Simulation summary

r2SCAN shifted to the HSE06 gap run on tetragonal BaCu₂F₈ (I422, tetragonal) finished: direct-transition absorption onset at α = 1 × 10⁴ cm⁻¹ = 4.15 eV, theoretical absorption threshold measured from the band-gap energy = 0.08 eV, direct-transition absorption onset at α = 10 × 10⁴ cm⁻¹ = 4.27 eV, direct optical absorption coefficient α at λ = 589 nm = 0.00 per μm, photovoltaic efficiency limit of a 0.5 μm film from direct optical transitions = 0.0 %
r2SCAN run on tetragonal Ba₂Au₃ZnGa₄ (P-4m2, tetragonal) finished: d_NN(Au–Ga) = 2.65 angstrom, d_NN(Zn–Ga) = 2.65 angstrom, d_NN(Ba–Au) = 3.51 angstrom
r2SCAN run on hexagonal Tl₃OsF₈ (P6₃mc, hexagonal) finished: conduction-band density-of-states effective mass = 18 m₀, conduction band effective density of states N_c at 300 K = 1.9e+21 cm⁻³, ΔE to next CB (same spin) = 0.00 eV, effective mass of a hole (m*_h) = 3.5 m₀, m_h* (DOS) = 6.2 m₀, valence-band effective DOS at 300 K = 3.9e+20 cm⁻³
r2SCAN run on monoclinic YAg₅ (C2/m, monoclinic) finished: optical dielectric constant (real part, 633 nm) = -8.1, Im(ε) at 633 nm = 10
r2SCAN+rVV10 run on AgInBr4 (P-42c) finished: d_NN(In–Br) = 2.53 angstrom, d_NN(Ag–Br) = 2.67 angstrom
r2SCAN run on tetragonal LaRhGa₆ (P4/mmm, tetragonal) finished: DOS at E_F = 0.31 per eV per atom
r2SCAN run on cubic CdMnCr₄S₈ (F-43m, cubic) finished: Mn local moment = -4.14 μ_B, Cr local moment = 2.74 μ_B
r2SCAN run on monoclinic Sc₂Ti (C2/m, monoclinic) finished: partial DOS of Sc 3d states at E_F per eV and Sc atom = 0.52, partial DOS of Ti 3d states at E_F per eV and Ti atom = 0.57